## Co$_4$Ga$_3$Ge (space group P4/mmm, No. 123), ε_[110] = +1%, uniaxial
r2SCAN results
lowest optical-branch frequency at the BZ center (negative for an imaginary mode): 63.04 cm-1

## Sn$_2$Ge$_4$SiC (space group Fmm2, No. 42), +2.4% strain along [001], no Poisson relaxation
r2SCAN results
lowest optical-branch frequency at the BZ center (negative for an imaginary mode): 84.30 cm-1

## TaCoIr$_2$ (space group I$\bar{4}$m2, No. 119)
MACE-MPA-0 (machine-learned potential) results
lowest optical-branch frequency at the BZ center (negative for an imaginary mode): 101.1 cm-1

## ScHfP2 (space group I41/amd)
PET-OMAD-S (machine-learned potential) results
lowest optical-branch frequency at the BZ center (negative for an imaginary mode): 87.57 cm-1

## BeBr2 (space group Ibam)
r²SCAN+D3(BJ) results
lowest optical-branch frequency at the BZ center (negative for an imaginary mode): 51.64 cm-1
lattice thermal conductivity (κ$_{xx}$ + κ$_{yy}$ + κ$_{zz}$)/3 at room temperature: 2.955 W m⁻¹ K⁻¹
directionally averaged lattice thermal conductivity at room temperature without isotope scattering: 2.991 W m⁻¹ K⁻¹

## HgSnSTe (space group C2/m, No. 12), in the PbSnSTe lattice
SevenNet-l3i5 (machine-learned potential) results
lowest optical-branch frequency at the BZ center (negative for an imaginary mode): -75.69 cm-1

## BaZrN2 (space group P4/nmm), at 16 GPa
BLYP results
lowest optical-branch frequency at the BZ center (negative for an imaginary mode): 88.13 cm-1

## MoSnPtS$_6$ (space group Cm, No. 8)
r²SCAN+rVV10 results
lowest optical-branch frequency at the BZ center (negative for an imaginary mode): 60.00 cm-1

## Ba$_3$OS$_2$ (space group P$\bar{3}$m1, No. 164), ε_[1$\bar{1}$00] = +2.4%, uniaxial
HSE06 results
lowest optical-branch frequency at the BZ center (negative for an imaginary mode): -25.65 cm-1

## Ni$_3$FeAl$_4$ (space group P4/mmm, No. 123)
HSE12s results
lowest optical-branch frequency at the BZ center (negative for an imaginary mode): 125.5 cm-1

## In$_5$N$_3$As$_2$ (space group R$\bar{3}$m, No. 166)
PET-OMat-S (machine-learned potential) results
lowest optical-branch frequency at the BZ center (negative for an imaginary mode): 47.70 cm-1

## FrGaO$_2$ (space group I$\bar{4}$2d, No. 122)
PBEsol results
lowest optical-branch frequency at the BZ center (negative for an imaginary mode): 61.19 cm-1
average high-frequency dielectric constant: 3.914
long-wavelength refractive index n$_∞$ averaged over polarisation directions: 1.978
optical birefringence (extraordinary minus ordinary): -0.019

## Ta3Hg (space group Pm-3n)
PBEsol results
lowest optical-branch frequency at the BZ center (negative for an imaginary mode): 63.72 cm-1

## SrIr$_2$As$_2$ (space group I4/mmm, No. 139)
PBEsol results
lowest optical-branch frequency at the BZ center (negative for an imaginary mode): 89.50 cm-1

## MgZn4Se2Te3 (space group R3m), on the lattice of MgCd4Se2Te3
r2SCAN results
lowest optical-branch frequency at the BZ center (negative for an imaginary mode): 29.59 cm-1

## CaAsH (space group P21/m)
PBEsol results
lowest optical-branch frequency at the BZ center (negative for an imaginary mode): 70.19 cm-1

## HgB$_2$C$_8$N$_8$ (space group P$\bar{3}$m1, No. 164), biaxially strained by +3% in the (0001) plane
r²SCAN+D3(BJ) results
lowest optical-branch frequency at the BZ center (negative for an imaginary mode): 47.97 cm-1

## Rh2CdIn (space group P4/mmm)
PBEsol results
lowest optical-branch frequency at the BZ center (negative for an imaginary mode): 135.1 cm-1

## La3AuAl3Si2 (space group P-62m)
HSE06 results
lowest optical-branch frequency at the BZ center (negative for an imaginary mode): 56.48 cm-1

## Na$_4$IrO$_4$ (space group C2/m, No. 12)
r2SCAN results
lowest optical-branch frequency at the BZ center (negative for an imaginary mode): 117.3 cm-1

## HfCrN (space group P4/nmm, No. 129)
HSE06 results
lowest optical-branch frequency at the BZ center (negative for an imaginary mode): 94.34 cm-1

## CuCd$_2$GaSe$_4$ (space group I$\bar{4}$, No. 82), biaxially strained by -2.4% in the (110) plane
HSE06 results
lowest optical-branch frequency at the BZ center (negative for an imaginary mode): 48.13 cm-1

## Zr3Nb3C4 (space group C2)
PET-OMAD-S (machine-learned potential) results
lowest optical-branch frequency at the BZ center (negative for an imaginary mode): 151.0 cm-1

## Al$_2$SeSBr$_2$ (space group P$\bar{1}$, No. 2)
LDA results
remark: doubtful: it relaxed to a cell whose proportions differ from the given one's by over 8%
lowest optical-branch frequency at the BZ center (negative for an imaginary mode): 40.70 cm-1